Calculated properties

Compound & Symmetry & Functional & Result \\
\hline
C5H12N2S & C2/c & r2SCAN+rVV10 & S quadrupolar coupling magnitude 33.8 MHz; highest nuclear quadrupole resonance frequency of sulfur 18.7 MHz \\
Sc$_{4}$GaBiN & Cmcm & r2SCAN & Bi quadrupolar coupling magnitude 95.8 MHz; highest nuclear quadrupole resonance frequency of bismuth 15.7 MHz; EFG V$_{zz}$ (N) 2.11 ×10²¹ V/m²; EFG asymmetry parameter η at the N site 0.02; N quadrupolar coupling magnitude 1.04 MHz; highest nuclear quadrupole resonance frequency of nitrogen 0.787 MHz \\
Sr2Zn3Ga4Al & P-4m2 & r2SCAN & Al quadrupolar coupling magnitude 5.18 MHz; highest nuclear quadrupole resonance frequency of aluminum 1.55 MHz \\
Na$_{4}$Li$_{2}$SnO$_{5}$ & I4mm & r2SCAN & Li quadrupolar coupling magnitude 0.060 MHz; highest nuclear quadrupole resonance frequency of lithium 0.030 MHz; EFG V$_{zz}$ (Sn) 1.86 ×10²¹ V/m²; EFG asymmetry parameter η at the Sn site 0.00 \\
VCuGe$_{2}$ & P4/nmm & r2SCAN & Cu quadrupolar coupling magnitude 11.6 MHz; highest nuclear quadrupole resonance frequency of copper 5.81 MHz \\
Ca$_{12}$Zn$_{6}$Al & Im$\bar{3}$ & r2SCAN & Zn quadrupolar coupling magnitude 11.7 MHz; highest nuclear quadrupole resonance frequency of zinc 3.18 MHz; EFG V$_{zz}$ (Al) 0.00 ×10²¹ V/m² \\
Ti2ZnAl3 & Cmmm & r2SCAN & Zn quadrupolar coupling magnitude 10.9 MHz; highest nuclear quadrupole resonance frequency of zinc 2.91 MHz \\
Th2CoNi & P21/m & r2SCAN & Ni quadrupolar coupling magnitude 18.8 MHz; highest nuclear quadrupole resonance frequency of nickel 10.2 MHz \\
NbVCTe$_{2}$ & P3m1 & r2SCAN+rVV10 & V quadrupolar coupling magnitude 0.779 MHz; highest nuclear quadrupole resonance frequency of vanadium 0.167 MHz; EFG V$_{zz}$ (C) 0.28 ×10²¹ V/m²; EFG asymmetry parameter η at the C site 0.00 \\
Ba$_{2}$Sr$_{2}$La$_{2}$Cu$_{6}$O$_{13}$ & Fmm2 & r2SCAN+U & Sr quadrupolar coupling magnitude 41.3 MHz; highest nuclear quadrupole resonance frequency of strontium 6.69 MHz; EFG V$_{zz}$ (La) -12.3 ×10²¹ V/m²; EFG asymmetry parameter η at the La site 0.11; La quadrupolar coupling magnitude 61.2 MHz; highest nuclear quadrupole resonance frequency of lanthanum 13.1 MHz \\
NaBaH & P4/nmm & r2SCAN+rVV10 & Ba quadrupolar coupling magnitude 6.81 MHz; highest nuclear quadrupole resonance frequency of barium 3.40 MHz; EFG V$_{zz}$ (H) -0.04 ×10²¹ V/m²; EFG asymmetry parameter η at the H site 0.00; H quadrupolar coupling magnitude 0.0029 MHz; highest nuclear quadrupole resonance frequency of hydrogen 0.0022 MHz \\
Sc$_{3}$Bi$_{2}$Sb & Immm & r2SCAN+rVV10 & Sb quadrupolar coupling magnitude 19.2 MHz; highest nuclear quadrupole resonance frequency of antimony 5.76 MHz \\
monoclinic AgSCN & - & r2SCAN & N quadrupolar coupling magnitude 1.67 MHz; highest nuclear quadrupole resonance frequency of nitrogen 1.41 MHz; EFG V$_{zz}$ (S) 20.1 ×10²¹ V/m²; EFG asymmetry parameter η at the S site 0.45; S quadrupolar coupling magnitude 33.8 MHz; highest nuclear quadrupole resonance frequency of sulfur 17.5 MHz \\
Sc2MnSi3 & P63/mmc & r2SCAN & Mn quadrupolar coupling magnitude 11.6 MHz; highest nuclear quadrupole resonance frequency of manganese 3.48 MHz; EFG V$_{zz}$ (Si) -4.79 ×10²¹ V/m²; EFG asymmetry parameter η at the Si site 0.20 \\
K$_{2}$CoAgH$_{6}$ & P$\bar{3}$m1 & r2SCAN & Co quadrupolar coupling magnitude 18.2 MHz; highest nuclear quadrupole resonance frequency of cobalt 3.90 MHz; EFG V$_{zz}$ (Ag) -21.2 ×10²¹ V/m²; EFG asymmetry parameter η at the Ag site 0.00; EFG V$_{zz}$ (H) 0.94 ×10²¹ V/m²; EFG asymmetry parameter η at the H site 0.12 \\
Cs$_{2}$RbSb$_{2}$Cl$_{9}$ & P$\bar{3}$m1 & r2SCAN+rVV10 & Rb quadrupolar coupling magnitude 0.298 MHz; highest nuclear quadrupole resonance frequency of rubidium 0.149 MHz; EFG V$_{zz}$ (Sb) -4.89 ×10²¹ V/m²; EFG asymmetry parameter η at the Sb site 0.00; Sb quadrupolar coupling magnitude 64.2 MHz; highest nuclear quadrupole resonance frequency of antimony 19.3 MHz \\
KNaBeI$_{4}$ & P2$_{1}$/m & r2SCAN+rVV10 & Na quadrupolar coupling magnitude 0.928 MHz; highest nuclear quadrupole resonance frequency of sodium 0.493 MHz; EFG V$_{zz}$ (Be) -0.036 ×10²¹ V/m²; EFG asymmetry parameter η at the Be site 0.83; Be quadrupolar coupling magnitude 0.046 MHz; highest nuclear quadrupole resonance frequency of beryllium 0.026 MHz \\
CsCuCrTeSe$_{2}$ & P2$_{1}$/m & r2SCAN+rVV10 & Cu quadrupolar coupling magnitude 20.6 MHz; highest nuclear quadrupole resonance frequency of copper 10.5 MHz; EFG V$_{zz}$ (Cr) 1.68 ×10²¹ V/m²; EFG asymmetry parameter η at the Cr site 0.31; Cr quadrupolar coupling magnitude 6.08 MHz; highest nuclear quadrupole resonance frequency of chromium 3.09 MHz \\
RbMgNpTe$_{3}$ & Cmcm & r2SCAN+rVV10 & Mg quadrupolar coupling magnitude 4.58 MHz; highest nuclear quadrupole resonance frequency of magnesium 1.37 MHz \\
K2Li2CeSe4 & C2/m, No. 12 & r2SCAN+rVV10 & Li quadrupolar coupling magnitude 0.033 MHz; highest nuclear quadrupole resonance frequency of lithium 0.017 MHz; EFG V$_{zz}$ (Ce) 6.85 ×10²¹ V/m²; EFG asymmetry parameter η at the Ce site 0.02 \\
Hf$_{2}$CuGe & P2$_{1}$/m & r2SCAN & Ge quadrupolar coupling magnitude 3.68 MHz; highest nuclear quadrupole resonance frequency of germanium 0.567 MHz \\
KBa$_{2}$Ga$_{2}$F$_{11}$ & I4/mmm & r2SCAN & Ba quadrupolar coupling magnitude 20.2 MHz; highest nuclear quadrupole resonance frequency of barium 10.1 MHz; EFG V$_{zz}$ (Ga) 2.40 ×10²¹ V/m²; EFG asymmetry parameter η at the Ga site 0.00; Ga quadrupolar coupling magnitude 9.92 MHz; highest nuclear quadrupole resonance frequency of gallium 4.96 MHz \\
BaRhBiSb & Cmcm & r2SCAN+rVV10 & Sb quadrupolar coupling magnitude 409 MHz; highest nuclear quadrupole resonance frequency of antimony 116 MHz \\
BaPdZnSn2 & I-4m2 & r2SCAN & Pd quadrupolar coupling magnitude 18.2 MHz; highest nuclear quadrupole resonance frequency of palladium 5.46 MHz; EFG V$_{zz}$ (Zn) -0.99 ×10²¹ V/m²; EFG asymmetry parameter η at the Zn site 0.00; Zn quadrupolar coupling magnitude 2.92 MHz; highest nuclear quadrupole resonance frequency of zinc 0.875 MHz \\